Ge5SSe3Te (R3m) was studied in PET-OMat-S (machine-learned potential), where its formation energy from the elements equals -0.2 eV atom⁻¹.
orthorhombic Sr3Mg2Au3Sn (Amm2) was studied in WC (remark: doubtful: it includes the strain energy of another functional's geometry), where its formation energy from the elements equals -0.7 eV atom⁻¹.
Within PBEsol, Al5InP2As3Sb (Pmm2) is found to have a formation energy from the elements of -0.4 eV atom⁻¹.
Within LDA, BaZrIr (P4/nmm) (remark: doubtful: it includes the strain energy of another functional's geometry) is found to have a formation energy from the elements of -0.5 eV atom⁻¹.
rhombohedral IrPdPtAgO6 (R3) was studied in PBEsol, where its formation energy from the elements equals -0.4 eV atom⁻¹.
tetragonal YTiNbIr2 (I-4m2) was studied in rev-vdW-DF2 (remark: doubtful: it includes the strain energy of another functional's geometry), where its formation energy from the elements equals -0.7 eV atom⁻¹.
Within r2SCAN, tetragonal AgCuGa4 (P4/mmm) is found to have a formation energy from the elements of 0.0 eV atom⁻¹.
trigonal PtPd2Ag3 (P-3m1) was studied in PBEsol, where its formation energy from the elements equals 0.0 eV atom⁻¹.
Within PBEsol, Zr3Cu4Al2 (C2/m) is found to have a formation energy from the elements of -0.3 eV atom⁻¹.
Within r2SCAN, monoclinic BaSrGa2F10 (C2) is found to have a formation energy from the elements of -3.5 eV atom⁻¹.
orthorhombic V2ZrCrN4 (Pmmm) was studied in TM, where its formation energy from the elements equals -1.1 eV atom⁻¹.
Within PET-OMAD-S (machine-learned potential), tetragonal YPtAg2 (I4/mmm) is found to have a formation energy from the elements of -0.6 eV atom⁻¹.
orthorhombic GaAl2PAs2 (Immm) was studied in r2SCAN+D3(BJ) (remark: doubtful: it includes the strain energy of another functional's geometry), where its formation energy from the elements equals -0.2 eV atom⁻¹.
cubic Mg4Pt4Zn3In (P-43m) was studied in SevenNet-l3i5 (machine-learned potential), where its formation energy from the elements equals -0.5 eV atom⁻¹.
Within r2SCAN+D3(BJ), Ag2TlAlS4 (I-4) (remark: doubtful: it includes the strain energy of another functional's geometry) is found to have a formation energy from the elements of -0.6 eV atom⁻¹.
Within LDA, orthorhombic Mg2TiSiN4 (Pmn21) (remark: doubtful: it includes the strain energy of another functional's geometry) is found to have a formation energy from the elements of -1.4 eV atom⁻¹.
monoclinic Cs3KSc2In2O8 (C2/m) was studied in PBEsol, where its formation energy from the elements equals -2.1 eV atom⁻¹.
Within HSE06, tetragonal HfTiZr4Ga4 (P4/m) is found to have a formation energy from the elements of -0.6 eV atom⁻¹.
hexagonal Ca3IrIn3Ge2 (P-62m) was studied in r2SCAN+SOC (remark: doubtful: it includes the strain energy of another functional's geometry), where its formation energy from the elements equals -0.6 eV atom⁻¹.
Within r2SCAN, Na2ZrGe2O7 (P-1) is found to have a formation energy from the elements of -2.4 eV atom⁻¹.
orthorhombic HfTiNbSi6 (Imm2) was studied in HSE06 (remark: doubtful: it includes the strain energy of another functional's geometry), where its formation energy from the elements equals -0.4 eV atom⁻¹.
Within MACE-MPA-0 (machine-learned potential), rhombohedral ordered W0.625Mo0.375 (R32) is found to have a formation energy from the elements of 0.1 eV atom⁻¹.
Within PBEsol, orthorhombic Cu2Au6In (Immm) is found to have a formation energy from the elements of -0.1 eV atom⁻¹.
Al8AsP3Sb4 (R-3m) was studied in SCAN+rVV10 (remark: doubtful: it includes the strain energy of another functional's geometry), where its formation energy from the elements equals -0.1 eV atom⁻¹.
Within PBEsol, orthorhombic ordered Mg0.5Cd0.5S (Pna21) is found to have a formation energy from the elements of -1.0 eV atom⁻¹.
Within r2SCAN, tetragonal Y2ZrP3 (I4/mmm) is found to have a formation energy from the elements of -1.7 eV atom⁻¹.
cubic V12CoPd3 (Fm-3) was studied in mBEEF (remark: doubtful: it includes the strain energy of another functional's geometry), where its formation energy from the elements equals -0.2 eV atom⁻¹.
Within PBEsol, monoclinic Pd2GaS3 (Cm) is found to have a formation energy from the elements of -0.5 eV atom⁻¹.
Within r2SCAN+D4, monoclinic Rb2Cd2OSe2 (C2/m) (remark: doubtful: it includes the strain energy of another functional's geometry) is found to have a formation energy from the elements of -1.2 eV atom⁻¹.
Within SG4, Cu2CdGeS4 (I-42m) (remark: doubtful: it includes the strain energy of another functional's geometry) is found to have a formation energy from the elements of -0.4 eV atom⁻¹.
Within PBEsol, Sr2HfTiO6 (I4/m) is found to have a formation energy from the elements of -3.4 eV atom⁻¹.
monoclinic Ca4La3YIr4Zn4 (C2) was studied in HSE06, where its formation energy from the elements equals -0.5 eV atom⁻¹.